Simulation summary

DyNi4P2 in P4_2/mnm, No. 136
functional: r²SCAN
r2SCAN electron-phonon resistivity at 300 K in the lowest-resistivity direction, including any SOC correction: 36.88 μΩ-cm

C3TiZr2 in P-3m1, No. 164
functional: r²SCAN
r2SCAN electron-phonon resistivity at 300 K in the lowest-resistivity direction, including any SOC correction: 16.32 μΩ-cm

CuNb4Si in P4/mcc, No. 124
functional: r²SCAN
r2SCAN electron-phonon resistivity at 300 K in the lowest-resistivity direction, including any SOC correction: 45.54 μΩ-cm

Y2Cu2Ge3 in Cmcm, spin-orbit: if heavy
functional: r²SCAN
r2SCAN electron-phonon resistivity at 300 K in the lowest-resistivity direction, including any SOC correction: 45.99 μΩ-cm
maximum-to-minimum directional resistivity ratio from r2SCAN with any spin-orbit coupling correction: 2.06
phonon-limited resistivity at 77 K from the Ziman formula (r2SCAN, including any spin-orbit correction): 10.56 μΩ-cm
temperature coefficient of the phonon-limited resistivity at 300 K (r2SCAN, with any spin-orbit correction): 0.353 % per K
Drude relaxation time at 300 K (r2SCAN, with any spin-orbit correction): 7.8 fs
r2SCAN plasma frequency: 3.30 eV

NiAl2 in Fm-3m, spin-orbit: if heavy
functional: r²SCAN
r2SCAN electron-phonon resistivity at 300 K in the lowest-resistivity direction, including any SOC correction: 5.42 μΩ-cm
maximum-to-minimum directional resistivity ratio from r2SCAN with any spin-orbit coupling correction: 1.00
phonon-limited resistivity at 77 K from the Ziman formula (r2SCAN, including any spin-orbit correction): 0.56 μΩ-cm
temperature coefficient of the phonon-limited resistivity at 300 K (r2SCAN, with any spin-orbit correction): 0.393 % per K
Drude relaxation time at 300 K (r2SCAN, with any spin-orbit correction): 13.8 fs
plasma energy ħω_p calculated with r2SCAN, including any SOC shift: 8.09 eV

Mg2RuSi2 in C2/m, No. 12
functional: r²SCAN
r2SCAN electron-phonon resistivity at 300 K in the lowest-resistivity direction, including any SOC correction: 23.63 μΩ-cm

CuRh6Ti5 in Immm, No. 71
functional: r²SCAN
r2SCAN electron-phonon resistivity at 300 K in the lowest-resistivity direction, including any SOC correction: 44.90 μΩ-cm

rhodium monosilicide (RhSi) in Pnma, No. 62
functional: r²SCAN
r2SCAN electron-phonon resistivity at 300 K in the lowest-resistivity direction, including any SOC correction: 24.82 μΩ-cm

CInZr2 MAX phase
functional: r²SCAN
r2SCAN electron-phonon resistivity at 300 K in the lowest-resistivity direction, including any SOC correction: 11.35 μΩ-cm

Rh4Sc3Zn in R-3m, No. 166
functional: r²SCAN
r2SCAN electron-phonon resistivity at 300 K in the lowest-resistivity direction, including any SOC correction: 6.57 μΩ-cm

Sc6Se5 in C2/m, No. 12
functional: r²SCAN
r2SCAN electron-phonon resistivity at 300 K in the lowest-resistivity direction, including any SOC correction: 106.05 μΩ-cm

Ti4SiN3 in P63/mmc
functional: r²SCAN
r2SCAN electron-phonon resistivity at 300 K in the lowest-resistivity direction, including any SOC correction: 35.73 μΩ-cm

Ba3Pd4As4 in Pmmm
functional: r²SCAN
r2SCAN electron-phonon resistivity at 300 K in the lowest-resistivity direction, including any SOC correction: 34.83 μΩ-cm

cubic perovskite BaNbO3 in Pm-3m, No. 221
functional: r²SCAN
r2SCAN electron-phonon resistivity at 300 K in the lowest-resistivity direction, including any SOC correction: 9.94 μΩ-cm

Cu3Ni3Ti2 in Pmm2, No. 25, spin-orbit: if heavy
functional: r²SCAN
r2SCAN electron-phonon resistivity at 300 K in the lowest-resistivity direction, including any SOC correction: 14.65 μΩ-cm
maximum-to-minimum directional resistivity ratio from r2SCAN with any spin-orbit coupling correction: 1.90
phonon-limited resistivity at 77 K from the Ziman formula (r2SCAN, including any spin-orbit correction): 2.42 μΩ-cm
temperature coefficient of the phonon-limited resistivity at 300 K: 0.375 % per K
Drude relaxation time at 300 K (r2SCAN, with any spin-orbit correction): 19.6 fs
plasma energy ħω_p calculated with r2SCAN, including any SOC shift: 3.62 eV

In2LaPd in Cmcm, No. 63
functional: r²SCAN
r2SCAN electron-phonon resistivity at 300 K in the lowest-resistivity direction, including any SOC correction: 72.53 μΩ-cm

GeNZr3 in Cmcm, No. 63
functional: r²SCAN
r2SCAN electron-phonon resistivity at 300 K in the lowest-resistivity direction, including any SOC correction: 19.95 μΩ-cm

P2Pd7Zn in I4/mmm, No. 139
functional: r²SCAN
r2SCAN electron-phonon resistivity at 300 K in the lowest-resistivity direction, including any SOC correction: 14.76 μΩ-cm

Mo3V in Fm-3m, No. 225
functional: r²SCAN
r2SCAN electron-phonon resistivity at 300 K in the lowest-resistivity direction, including any SOC correction: 4.89 μΩ-cm

CaCu5-type LaCu5 in P6/mmm
functional: r²SCAN
r2SCAN electron-phonon resistivity at 300 K in the lowest-resistivity direction, including any SOC correction: 14.48 μΩ-cm

As3SSc4 in Cmmm, No. 65
functional: r²SCAN
r2SCAN electron-phonon resistivity at 300 K in the lowest-resistivity direction, including any SOC correction: 16.15 μΩ-cm

NbPV in Pnma, No. 62
functional: r²SCAN
r2SCAN electron-phonon resistivity at 300 K in the lowest-resistivity direction, including any SOC correction: 29.69 μΩ-cm

BSc5Se4 in R-3m, No. 166, spin-orbit: if heavy
functional: r²SCAN
r2SCAN electron-phonon resistivity at 300 K in the lowest-resistivity direction, including any SOC correction: 64.56 μΩ-cm
maximum-to-minimum directional resistivity ratio from r2SCAN with any spin-orbit coupling correction: 1.08
resistivity due to phonon scattering at 77 K, calculated with Ziman's formula: 11.39 μΩ-cm
temperature coefficient of the phonon-limited resistivity at 300 K (r2SCAN, with any spin-orbit correction): 0.359 % per K
Drude relaxation time at 300 K (r2SCAN, with any spin-orbit correction): 7.9 fs
plasma energy ħω_p calculated with r2SCAN, including any SOC shift: 3.01 eV

Rh2V3 in I4/mmm, No. 139
functional: r²SCAN
r2SCAN electron-phonon resistivity at 300 K in the lowest-resistivity direction, including any SOC correction: 38.78 μΩ-cm